Simulation summary

At the r²SCAN-D4/SMD//B3LYP-D4 level, the reaction in water in which HF, acting with HCl, cleaves the Si–Ge bond of a Si(GeH3)(OH)2-GeH3 cluster used to model SiGe (1 M pre-complexed etchant, +3 explicit H2O, associative route) (remark: this method missed its lab check; the change with temperature is unreliable; ωB97M-V's barriers for Ge and SiGe are far above those from measured etch rates) shows a lg(k/s⁻¹) per bond from Eyring theory at 80 °C and c(preassociated etchant) = 1 mol/L of 1.0.

At the r²SCAN-D4/SMD//B3LYP-D4 level, the aqueous cleavage of the Si-O bond of Si(OH)3-OGe(OH)3 (a cluster model of SiGe's oxide) by F⁻ (3 further explicit waters, etchant at 1 mol/L, associative path) (remark: this method missed its lab check; the change with temperature is unreliable) shows a log10 of the Eyring rate constant per bond (s⁻¹) at 80 °C and 1 M etchant of 5.1.

At the PBE0-D3(BJ)/SMD//B3LYP-D4 level, the aqueous cleavage of the Si-As bond of Si(OH)3-AsH2 (a cluster model of arsenic-doped silicon) by HF2⁻ (explicit solvation by 3 further H2O, 1 mol dm⁻³ etchant, by an associative mechanism) (remark: this method missed its lab check; the change with temperature is unreliable) shows a log10 of the Eyring rate constant per bond (s⁻¹) at 80 °C and 1 M etchant of 1.9.

According to ωB97M-V/C-PCM//B3LYP-D4, the aqueous oxidation of the Si-H bond of Si-H at a corner of a ten-atom cage cut from silicon and capped with H, as on a (111) face (a cluster model of silicon) by HO2⁻ (extra explicit H2O: 3, etchant: 1 mol/L, reaction type: multistep oxidation) (remark: this method missed its lab check; the change with temperature is unreliable; probably too high, as this functional overestimates saddles with a long O-O bond) has a log10 of the Eyring rate constant per bond (s⁻¹) at 80 °C and 1 M etchant of -1.1.

According to LC-ωPBE-D3(BJ)/SMD//B3LYP-D4, Si–N bond cleavage in Si(NHSiH3)(NH2)2-NH2 (silicon nitride cluster model) via acid hydrolysis with aqueous H3O⁺ (explicit solvation by 3 further H2O, 1 mol dm⁻³ etchant, by an associative mechanism) (remark: this method missed its lab check; the change with temperature is unreliable; ωB97M-V's Si-N barriers are far below those from measured etch rates) has a log10 of the Eyring rate constant per bond (s⁻¹) at 80 °C and 1 M etchant of 8.7 and a log10 of the Eyring rate constant per bond (s⁻¹) at 160 °C and 1 M etchant of 9.5.

At the LC-ωPBE-D3(BJ)/SMD//B3LYP-D4 level, the GeH2(GeH3)-GeH3 + Cl2 reaction in water (Ge–Ge bond oxidation, Ge cluster model) (3 additional explicit water molecules, 1 M etchant, single-step oxidation) (remark: this method missed its lab check; the change with temperature is unreliable; ωB97M-V's barriers for Ge and SiGe are far above those from measured etch rates) shows a log10 of the Eyring rate constant per bond (s⁻¹) at 80 °C and 1 M etchant of -6.3.

According to LC-ωPBE-D3(BJ)/SMD//B3LYP-D4, HF attack on cyclic Si(OH)2O(SiH2O)2 (a molecular model of strained SiO2) in aqueous solution with cleavage of the Si–O bond at Si(OH)2-O (explicit solvation by 3 further H2O, 1 mol dm⁻³ etchant, by an associative mechanism) (remark: this method missed its lab check; the change with temperature is unreliable) has a log10 of the Eyring rate constant per bond (s⁻¹) at 80 °C and 1 M etchant of 3.4.

At the ωB97M-V/C-PCM//B3LYP-D4 level, SiGe oxide etching by OH⁻(aq) (cluster Si(OH)3-OGe(OH)3, Si-O bond broken) (explicit solvation by 3 further H2O, 1 mol dm⁻³ etchant, by an associative mechanism) (remark: this method missed its lab check; the change with temperature is unreliable) shows a log10 of the Eyring rate constant per bond (s⁻¹) at 80 °C and 1 M etchant of 5.2.

According to PBE0-D3(BJ)/SMD//B3LYP-D4, the aqueous TiF3-OTi(OH)3 + HF + H3O⁺ reaction (Ti–O cleavage, TiO2 cluster model) (with 3 extra waters treated explicitly, 1 mol L⁻¹ preassembled etchant, metal first coordinates the incoming group) (remark: this method missed its lab check; the change with temperature is unreliable; the metal has fewer neighbors than in many solids, so may react far more easily than its film; the metal may hold too few waters; ωB97M-V's barriers on metals are below measured ones; forms with a further bridge, which can be much lower, were left out) has a lg(k/s⁻¹) per bond from Eyring theory at 80 °C and c(preassociated etchant) = 1 mol/L of 6.8.

According to DLPNO-CCSD(T)/CBS//B3LYP-D4 plus ωB97M-V/SMD solvation, the cleavage of the Si–H bond in the SiH(SiH3)2–H cluster model of silicon by F⁻ in aqueous solution (explicit solvation by 2 further H2O, 1 mol dm⁻³ etchant, by an associative mechanism) (remark: this method missed its lab check; the change with temperature is unreliable) has a log10 of the Eyring rate constant per bond (s⁻¹) at 80 °C and 1 M etchant of -6.0.

According to PBE0-D3(BJ)/SMD//B3LYP-D4, the wet-etch step in which aqueous HF breaks the Si-O bond of SiH3-OSiH3 (a cluster representing HSQ) (explicit solvation by 3 further H2O, 1 mol dm⁻³ etchant, by an associative mechanism) (remark: this method missed its lab check; the change with temperature is unreliable) has a log10 of the Eyring rate constant per bond (s⁻¹) at 80 °C and 1 M etchant of 3.9.

According to LC-ωPBE-D3(BJ)/SMD//B3LYP-D4, the aqueous cleavage of the Si-N bond of Si(SiH3)(NH2)2-NHSiH3 (a cluster model of silicon-rich nitride) by H3PO4 (explicit solvation by 3 further H2O, 1 mol dm⁻³ etchant, by an associative mechanism) (remark: this method missed its lab check; the change with temperature is unreliable; probably overstates the barrier, as another protonated group would leave first; ωB97M-V's Si-N barriers are far below those from measured etch rates) has a log10 of the Eyring rate constant per bond (s⁻¹) at 80 °C and 1 M etchant of 3.5 and a log10 of the Eyring rate constant per bond (s⁻¹) at 160 °C and 1 M etchant of 5.0.

According to LC-ωPBE-D3(BJ)/SMD//B3LYP-D4, Si-N bond breaking by F⁻ (aqueous, SiO_xN_y cluster model Si(OSiH3)3-NHSiH3) (explicit solvation by 3 further H2O, 1 mol dm⁻³ etchant, by an associative mechanism) (remark: this method missed its lab check; the change with temperature is unreliable; ωB97M-V's Si-N barriers are far below those from measured etch rates) has a log10 of the Eyring rate constant per bond (s⁻¹) at 80 °C and 1 M etchant of -1.2.

According to ωB97M-V/C-PCM//B3LYP-D4, the aqueous cleavage of the Si-O bond of Si(NH2)3-OSiH3 (a cluster model of silicon oxynitride) by OH⁻ (3 further explicit waters, etchant at 1 mol/L, associative path) (remark: this method missed its lab check; the change with temperature is unreliable) has a log10 of the Eyring rate constant per bond (s⁻¹) at 80 °C and 1 M etchant of 0.4.

According to r²SCAN-D4/SMD//B3LYP-D4, the aqueous cleavage of the Si-N bond of Si(NH2)2-NH in the ring Si(NH2)2NH(SiH2NH) (a cluster model of silicon nitride) by HF with H3O⁺ (1 M pre-complexed etchant, +3 explicit H2O, associative route) (remark: this method missed its lab check; the change with temperature is unreliable; ωB97M-V's Si-N barriers are far below those from measured etch rates) has a lg(k/s⁻¹) per bond from Eyring theory at 80 °C and c(preassociated etchant) = 1 mol/L of 11.4.

According to ωB97M-V/C-PCM//B3LYP-D4, the aqueous cleavage of the Si-N bond of Si(CH3)3-NHSiH3 (a cluster model of SiCN) by water (helped by H3PO4) (3 further explicit waters, etchant at 1 mol/L, direct path with no adduct) (remark: this method missed its lab check; the change with temperature is unreliable; ωB97M-V's Si-N barriers are far below those from measured etch rates) has a log10 of the Eyring rate constant per bond (s⁻¹) at 80 °C and 1 M etchant of 1.9 and a log10 of the Eyring rate constant per bond (s⁻¹) at 160 °C and 1 M etchant of 2.1.

At the DLPNO-CCSD(T)/CBS//B3LYP-D4 plus ωB97M-V/SMD solvation level, the breaking of the silicon-silicon bond in Si(OH)3-SiH3 (a molecular model of silicon) by the F⁻ ion in water (1 further explicit water, etchant at 1 mol/L, associative path) (remark: this method missed its lab check; the change with temperature is unreliable; with so few waters the separated reactants lie too high, so the etchant seems too reactive) shows a log10 of the Eyring rate constant per bond (s⁻¹) at 80 °C and 1 M etchant of 9.9.

At the LC-ωPBE-D3(BJ)/SMD//B3LYP-D4 level, Ge-Ge bond cleavage by HF in the germanium cluster model GeH(GeH3)F-GeH3 in water (explicit solvation by 3 further H2O, 1 mol dm⁻³ etchant, by an associative mechanism) (remark: this method missed its lab check; the change with temperature is unreliable; ωB97M-V's barriers for Ge and SiGe are far above those from measured etch rates) shows a log10 of the Eyring rate constant per bond (s⁻¹) at 80 °C and 1 M etchant of -12.7.

According to DLPNO-CCSD(T)/CBS//B3LYP-D4 plus ωB97M-V/SMD solvation, the cleavage of the Si–N bond by aqueous HF2⁻ in the Si(OH)3-NHCH3 cluster model of SiCN (explicit solvation by 3 further H2O, 1 mol dm⁻³ etchant, by an associative mechanism) (remark: this method missed its lab check; the change with temperature is unreliable; ωB97M-V's Si-N barriers are far below those from measured etch rates) has a log10 of the Eyring rate constant per bond (s⁻¹) at 80 °C and 1 M etchant of 6.7.

At the r²SCAN-D4/SMD//B3LYP-D4 level, the ethylenediamine-assisted reaction SiH2(GeH3)-GeH3 + H2O (aq, Si-Ge cleavage, SiGe cluster model) (explicit solvation by 3 further H2O, 1 mol dm⁻³ etchant, by an associative mechanism) (remark: this method missed its lab check; the change with temperature is unreliable; ωB97M-V's barriers for Ge and SiGe are far above those from measured etch rates) shows a log10 of the Eyring rate constant per bond (s⁻¹) at 80 °C and 1 M etchant of 1.6.

According to ωB97M-V/C-PCM//B3LYP-D4, HF2⁻ attack on SiH(SiH3)2-H (a cluster representing silicon) with Si–H cleavage in water (explicit solvation by 3 further H2O, 1 mol dm⁻³ etchant, by an associative mechanism) (remark: this method missed its lab check; the change with temperature is unreliable) has a log10 of the Eyring rate constant per bond (s⁻¹) at 80 °C and 1 M etchant of -0.4.

At the r²SCAN-D4/SMD//B3LYP-D4 level, H2SO4-induced Si–O bond scission in Si(OSiH3)2(CH3)–OSiH3 (low-k OSG cluster model) in water (1 M pre-complexed etchant, +3 explicit H2O, associative route) (remark: this method missed its lab check; the change with temperature is unreliable) shows a lg(k/s⁻¹) per bond from Eyring theory at 80 °C and c(preassociated etchant) = 1 mol/L of -1.8 and a lg(k/s⁻¹) per bond from Eyring theory at 160 °C and c(preassociated etchant) = 1 mol/L of -0.9.

At the PBE0-D3(BJ)/SMD//B3LYP-D4 level, the oxidative reaction of CH3C(O)OOH with the Si–H bond of SiH2(SiH3)–H (a molecular model of silicon) in aqueous medium (extra explicit H2O: 3, etchant: 1 mol/L, reaction type: multistep oxidation) (remark: this method missed its lab check; the change with temperature is unreliable) shows a log10 of the Eyring rate constant per bond (s⁻¹) at 80 °C and 1 M etchant of -7.1.

According to ωB97M-V/C-PCM//B3LYP-D4, the aqueous cleavage of the Al-O bond of [Al(H2O)5-OH2]³⁺ by water (3 further explicit waters, in pure water, water exchange) (remark: this method missed its lab check; the change with temperature is unreliable; continuum solvation is poor at so high a charge; ωB97M-V's barriers on metals are below measured ones) has a log10 of the Eyring rate constant per bond (s⁻¹) in pure water at 80 °C of 4.8 and a log10 of the Eyring rate constant per bond (s⁻¹) in pure water at 160 °C of 6.4.

According to r²SCAN-D4/SMD//B3LYP-D4, the cleavage of the Si–O bond by aqueous H2PO4⁻ in the Si(OSiH3)F2-OSiH3 cluster model of SiO2 (explicit solvation by 3 further H2O, 1 mol dm⁻³ etchant, by an associative mechanism) (remark: this method missed its lab check; the change with temperature is unreliable) has a log10 of the Eyring rate constant per bond (s⁻¹) at 80 °C and 1 M etchant of 5.5 and a log10 of the Eyring rate constant per bond (s⁻¹) at 160 °C and 1 M etchant of 4.9.

According to r²SCAN-D4/SMD//B3LYP-D4, the cleavage of the Si–O bond by aqueous H2PO4⁻ in the Si(OSiH3)(OH)2-OSiH3 cluster model of SiO2 (explicit solvation by 3 further H2O, 1 mol dm⁻³ etchant, by an associative mechanism) (remark: this method missed its lab check; the change with temperature is unreliable) has a log10 of the Eyring rate constant per bond (s⁻¹) at 80 °C and 1 M etchant of 4.2 and a log10 of the Eyring rate constant per bond (s⁻¹) at 160 °C and 1 M etchant of 3.8.

At the r²SCAN-D4/SMD//B3LYP-D4 level, the cleavage of the Si–O bond by aqueous OH⁻ in the SiF3-OSi(OH)2F cluster model of SiO2 (explicit solvation by 3 further H2O, 1 mol dm⁻³ etchant, by an associative mechanism) (remark: this method missed its lab check; the change with temperature is unreliable) shows a log10 of the Eyring rate constant per bond (s⁻¹) at 80 °C and 1 M etchant of 3.8.

According to DLPNO-CCSD(T)/CBS//B3LYP-D4 plus ωB97M-V/SMD solvation, Si–Si bond scission by HF2⁻ in water for the silicon model cluster SiH2(OH)–SiH2SiH3 (explicit solvation by 3 further H2O, 1 mol dm⁻³ etchant, by an associative mechanism) (remark: this method missed its lab check; the change with temperature is unreliable) has a log10 of the Eyring rate constant per bond (s⁻¹) at 80 °C and 1 M etchant of 2.1.

At the LC-ωPBE-D3(BJ)/SMD//B3LYP-D4 level, the splitting of Si(CH3)3-OSi(CH3)3 at its Si-O bond by OH⁻ dissolved in water (explicit solvation by 3 further H2O, 1 mol dm⁻³ etchant, by an associative mechanism) (remark: this method missed its lab check; the change with temperature is unreliable) shows a log10 of the Eyring rate constant per bond (s⁻¹) at 80 °C and 1 M etchant of -2.5.

According to PBE0-D3(BJ)/SMD//B3LYP-D4, the oxidation of Ge(GeH3)(SiH3)(OH)–SiH3 (SiGe model cluster) at the Ge–Si bond by CH3COOOH(aq) (extra explicit H2O: 3, etchant: 1 mol/L, reaction type: multistep oxidation) (remark: this method missed its lab check; the change with temperature is unreliable; ωB97M-V's barriers for Ge and SiGe are far above those from measured etch rates) has a log10 of the Eyring rate constant per bond (s⁻¹) at 80 °C and 1 M etchant of -0.4.

According to LC-ωPBE-D3(BJ)/SMD//B3LYP-D4, Si–Si bond oxidation in SiF3-SiH3 (Si cluster model) by aqueous HO2⁻ (extra explicit H2O: 3, etchant: 1 mol/L, reaction type: multistep oxidation) (remark: this method missed its lab check; the change with temperature is unreliable) has a log10 of the Eyring rate constant per bond (s⁻¹) at 80 °C and 1 M etchant of 2.5.

According to r²SCAN-D4/SMD//B3LYP-D4, the reaction in which H2O2 oxidizes the Si-Si bond of the silicon model cluster Si(OH)3-SiH3 in water (extra explicit H2O: 6, etchant: 1 mol/L, reaction type: multistep oxidation) (remark: this method missed its lab check; the change with temperature is unreliable) has a log10 of the Eyring rate constant per bond (s⁻¹) at 80 °C and 1 M etchant of 3.1.